First-principles data

1. O adsorbed on clean InP(110), coverage 16.3 nm⁻², 1.47 nm² cell: r²SCAN+rVV10 (remark: a rebuilt layer, which a real surface needn't reach) mean Bader charge before modification of surface P bonded to 4 O of the added atoms -0.82 e, ⟨q_Bader⟩ after modification, surface P coordinated by 4 added O 3.87 e
2. interstitial O near the interface of amorphous HfO2 on amorphous In2O3, 1.7 Å into the amorphous HfO2 from interface 2, bonded to 2 In + 1 O at charge +2, bonded to 2 Hf + 1 In at charge -2: HISS (remark: one site in one model; not converged with the cell's size; its depth differs with its charge; the same calculation in HSE06 missed its lab check) defect effective U parameter centered on charge state +1 0.08 eV